First-principles data

Crystal, Symmetry, Case, Theory, Remark, Result
GaAl₇O₁₂, "R3̄, no. 148", "neutral Ga vacancy, Ga-rich conditions", DFT-r2SCAN, -, formation energy before geometry optimization 10.73 eV; variation of the total magnetic moment 3 μ_B
CuGa₂O(SeO₃)₃, "Pmna, no. 53", "neutral Se vacancy, Se-rich environment, lattice site 4h, frac. coords 0 0.05 0.62", DFT-r2SCAN, -, formation energy before geometry optimization 7.76 eV; variation of the total magnetic moment 2 μ_B
Tm₂Ni₁₂P₇, "P6̄, no. 174", "neutral P vacancy, 1e, (x, y, z) = (2/3, 1/3, 0), μ_P at the P-rich limit", DFT-r2SCAN, -, formation energy before geometry optimization 2.27 eV; ΔM_tot (excluding 4f moments) 0.0 μ_B
V₂CP MAX phase, "P6₃/mmc, no. 194", "neutral P vacancy, P-rich conditions", DFT-r2SCAN, -, formation energy before geometry optimization 2.23 eV; variation of the total magnetic moment 0.0 μ_B
Dy₂O₂S (dysprosium oxysulfide), "P3̄m1, no. 164", "neutral O vacancy, O-rich conditions", DFT-r2SCAN, -, formation energy before geometry optimization 6.95 eV; ΔM_tot (excluding 4f moments) 0.0 μ_B
Ga2GeO5, Pnnm, "neutral O vacancy, site 4g at 0.1 0.6 0, O-rich", DFT-r2SCAN, -, formation energy before geometry optimization 4.79 eV; variation of the total magnetic moment 0.0 μ_B
Heusler MgNi₂In, -, "neutral In vacancy, In-rich conditions", DFT-r2SCAN, ends as Ni on In's site beside a vacancy of Ni, formation energy before geometry optimization 3.33 eV; variation of the total magnetic moment 0.0 μ_B
V₃B₂, "P4/mbm, no. 127", "neutral B vacancy, B-rich conditions", DFT-r2SCAN, -, formation energy before geometry optimization 3.71 eV; variation of the total magnetic moment 0.0 μ_B
karrooite (magnesium dititanate), "Cmcm, no. 63", "neutral O vacancy, Wyckoff position 8f (0, 0.05, 0.11), in the O-rich limit", DFT-r2SCAN, -, formation energy before geometry optimization 6.13 eV; variation of the total magnetic moment 0.0 μ_B
Ba₇In₂Se₆F₈, "C2/m, no. 12", "neutral F vacancy, 4i site at (0.38, 0, 0.84), F-rich conditions", DFT-r2SCAN, -, formation energy before geometry optimization 5.75 eV
orthorhombic strontium hafnate, "Pnma, no. 62", "neutral O vacancy, 4c site (0.48, 0.25, 0.57), under O-rich conditions", DFT-r2SCAN, -, formation energy before geometry optimization 7.20 eV; variation of the total magnetic moment 0.0 μ_B
C₇H₈O₂S, "P2₁/c, no. 14", "neutral O vacancy, lattice site 4e, (x, y, z) = (0.04, 0.6, 0.18), at the O-rich chemical potential", r2SCAN+rVV10, -, formation energy before geometry optimization 2.63 eV; variation of the total magnetic moment 0.0 μ_B
2H-molybdenum ditelluride, -, "neutral Mo vacancy, Mo-rich conditions", r2SCAN+rVV10, -, formation energy before geometry optimization 4.16 eV; variation of the total magnetic moment 4 μ_B
SrCaPdO₃, "C2/m, no. 12", "neutral O vacancy, 4i site at (0.0, 0, 0.28), O-rich conditions", DFT-r2SCAN, -, formation energy before geometry optimization 3.78 eV; variation of the total magnetic moment 0.0 μ_B
BaCoOS, Cmcm, "neutral Co vacancy, Co-rich", DFT-r2SCAN, -, formation energy before geometry optimization 2.60 eV; variation of the total magnetic moment 5 μ_B
HfPtSi, "Pnma, no. 62", "neutral Hf vacancy, Hf-rich conditions", DFT-r2SCAN, -, formation energy before geometry optimization 3.95 eV; variation of the total magnetic moment 0.0 μ_B
Sr2Ta2O7, Cmcm, "neutral Sr vacancy, site 4c at 0 0.55 0.25, Sr-rich", DFT-r2SCAN, -, formation energy before geometry optimization 10.65 eV
(VO)₂(SeO₃)₃, "P2₁/c, no. 14", "neutral O vacancy, lattice site 4e, (x, y, z) = (0.45, 0.17, 0.07), at the O-rich chemical potential", DFT-r2SCAN, -, formation energy before geometry optimization 2.41 eV; variation of the total magnetic moment 0.0 μ_B
Ta₂Pt₃S₈, "Pbam, no. 55", "neutral S vacancy, S-rich environment, lattice site 4h, frac. coords 0.07 0.37 0.5", DFT-r2SCAN, -, formation energy before geometry optimization 2.59 eV; variation of the total magnetic moment 0.0 μ_B
ZnAs (zinc monoarsenide), "Pbca, no. 61", "neutral Zn vacancy, Zn-rich conditions", DFT-r2SCAN, -, formation energy before geometry optimization 1.45 eV; variation of the total magnetic moment 0.0 μ_B
NaCl-type yttrium bismuthide, -, "neutral Bi vacancy, Bi-rich conditions", r2SCAN+rVV10, -, formation energy before geometry optimization 3.39 eV
Cs₂AgAuCl₆, "I4/mmm, no. 139", "neutral Cs vacancy, Cs-rich conditions", r2SCAN+rVV10, -, formation energy before geometry optimization 5.30 eV
LaBi₃S₆, "P2₁/m, no. 11", "neutral S vacancy, lattice site 2e, (x, y, z) = (0.58, 0.25, 0.41), at the S-rich chemical potential", r2SCAN+rVV10, -, formation energy before geometry optimization 2.32 eV; variation of the total magnetic moment 0.0 μ_B
V₂O₅ (vanadium(V) oxide), "C2/m, no. 12", "neutral O vacancy, 4i site at (0.15, 0, 0.48), O-rich conditions", r2SCAN+rVV10, -, formation energy before geometry optimization 3.75 eV; variation of the total magnetic moment 1.9 μ_B